With HSE06 hybrid DFT, we obtain for Al1 As4 In5 P2 (space group P4mm, #99) (+2% [110] uniaxial strain) a calculated band gap of 0.0 eV.
With HSE06 hybrid DFT, we obtain for Ag2 S3 Si1 (space group P2₁/c, #14) ((001) plane strained biaxially by +2%) a calculated band gap of 2.5 eV.
With WC, we obtain for Os3 P6 Sb2 W1 (space group Cm, #8) (with the lattice vectors of WMo₃P₆Sb₂) a calculated band gap of 0.0 eV.
Calculations on Cd1 Hg1 Mg4 Se8 Zn2 (space group Pm, #6) with HSE06 hybrid DFT yield a calculated band gap of 1.9 eV.
With rVV10, we obtain for carbon dioxide (space group Cmce, #64) a calculated band gap of 6.2 eV.
With HISS, we obtain for BaPdGa (space group P21/c) a calculated band gap of 0.0 eV.
With r²SCAN0, we obtain for Cr2 Ga1 Na1 O8 (space group C2/m, #12) a calculated band gap of 4.5 eV.
Calculations on MnGeF4 (space group R-3m) with HSE06 hybrid DFT yield a calculated band gap of 5.1 eV.
Calculations on Al3 Cu1 Ir1 Ni1 Sc3 (space group P6̄2m, #189) (with the lattice vectors of Y₃IrCuNiAl₃) with SOGGA yield a calculated band gap of 0.0 eV.
With AM05, we obtain for N1 O1 Sb1 (space group I2₁2₁2₁, #24) (-1.5% [001] uniaxial strain) a calculated band gap of 1.3 eV.
With HSE12s+SOC, we obtain for Ru2 Sn1 Y3 (space group P4/mmm, #123) a calculated band gap of 0.0 eV.
Calculations on Mo3 Re1 S8 (space group Imm2, #44) with r²SCAN+D3(BJ) yield a calculated band gap of 0.0 eV.
With HSE06 hybrid DFT, we obtain for CsCaBiBr6 (space group P312) a calculated band gap of 4.5 eV.
With GGA-PBEsol, we obtain for Al5 Ni2 Ru3 (space group P2/m, #10) ((001) plane strained biaxially by -0.75%) a calculated band gap of 0.0 eV.
In experiments on unstrained Mg2Ge (Fm-3m), the band gap is 0.53 eV (300 K, indirect). With DFT-LDA, we obtain for anticotunnite magnesium germanide ((001) plane strained biaxially by -0.8%) a calculated band gap of 0.0 eV.
Calculations on Mo3 Se2 Sn1 Te6 (space group P3m1, #156) with revTPSS yield a calculated band gap of 0.0 eV.